hexagonal B6MoNbTa in P-6m2, no. 187
functional: r²SCAN
net spin moment: 0.0 μB/atom

trigonal BeNi2O5 in P3m1, no. 156
functional: r2SCAN+rVV10
net spin moment: 0.0 μB/atom

Hg6Si3Te11 in P1
functional: r²SCAN
net spin moment: 0.0 μB/atom

La4BiO4Br in C2/m
functional: r2SCAN+rVV10
net spin moment: 0.0 μB/atom

Pd8Se in Cmmm
functional: GGA-PBE
net spin moment: 0.0 μB/atom

orthorhombic Ga2Os in Fddd, no. 70
functional: r²SCAN
net spin moment: 0.0 μB/atom

monoclinic CuO9Ru2Sr3 in C2/c, no. 15
functional: HSE06
net spin moment: 0.1 μB/atom

rhombohedral CuLu3O5 in R3m, no. 160
functional: r²SCAN
net spin moment: 0.0 μB/atom

cubic LuMn3Rh4 in Im-3m, no. 229
functional: r²SCAN
net spin moment: 1.7 μB/atom

orthorhombic O4TaTi in Cmmm, no. 65
functional: r2SCAN+rVV10
net spin moment: 0.1 μB/atom

hexagonal BaNa12Sr4 in P-6m2, no. 187
functional: r²SCAN
net spin moment: 0.0 μB/atom

triclinic Fe4NiO12Ti3 in P1, no. 1
functional: r2SCAN+U
remark: the magnetic order is undecided
net spin moment: 0.8 μB/atom

orthorhombic O4SrTi2 in Cmcm, no. 63
functional: r²SCAN
net spin moment: 0.0 μB/atom

Na-ordered P2-Co2NaO4 in Pmmn, no. 59
functional: r2SCAN+rVV10
remark: the magnetic order is undecided
net spin moment: 0.0 μB/atom

rhombohedral KLaO6Tc2 in R32, no. 155
functional: r²SCAN
net spin moment: 0.0 μB/atom

rhombohedral CsF4H4I in R3, no. 146
functional: GGA-PBE
net spin moment: 0.0 μB/atom

MnFeGaGe2 in P3m1
functional: r²SCAN
net spin moment: 0.0 μB/atom

orthorhombic MnO2Zn in Pna2_1, no. 33
functional: PBE+U
net spin moment: 0.0 μB/atom

tetragonal HgTe5Zn4 in I-4, no. 82
functional: HSEsol
net spin moment: 0.0 μB/atom

TaNi8 in I4/mmm
functional: GGA-PBE
net spin moment: 0.1 μB/atom

tetragonal Co3Ga2RhV2 in P4_2/mcm, no. 132
functional: GGA-PBE
net spin moment: 0.5 μB/atom

monoclinic NaMnO2 (sodium manganese dioxide) in C2/c, no. 15
functional: r²SCAN
net spin moment: 0.0 μB/atom

orthorhombic Fe3Pd2Rh in Pmm2, no. 25
functional: r²SCAN
net spin moment: 1.8 μB/atom

tetragonal BaCoO2 in I-42d, no. 122
functional: r²SCAN
net spin moment: 0.0 μB/atom